First-principles data

At the HSE06 level, the (101̄0) surface of indium(I) sulfide (P31m) (5.7 Å film) shows a calculated lowest direct bandgap of 0.881 eV. According to HSE06, the (0 1 0) surface of ordered AgTe₀.₅SSe₀.₅ (Cmc2₁) (8.4 Å film) has a calculated lowest direct bandgap of 2.349 eV. At the HSE06 level, Pb₇Se₆Te (C2/m) shows a calculated lowest direct bandgap of 0.781 eV. At the r²SCAN level, ordered Hg₀.₅Zn₀.₅Te (I4̄2d) shows a calculated lowest direct bandgap of 0.547 eV.